First-principles data

With transition-state theory on r2SCAN+rVV10, we obtain for a single Pt adatom at an A step (with a square microfacet) of Ir(111) (remark: this method missed its lab check on barriers) an interlayer mass-transport rate per path, hopping mechanism, downward, at 25 °C of 460000 s⁻¹, an interlayer mass-transport rate per path, hopping mechanism, downward, at 100 °C of 9.5e+06 s⁻¹, an interlayer mass-transport rate per path, hopping mechanism, downward, at 250 °C of 3e+08 s⁻¹ and an interlayer mass-transport rate per path, hopping mechanism, downward, at 400 °C of 2e+09 s⁻¹.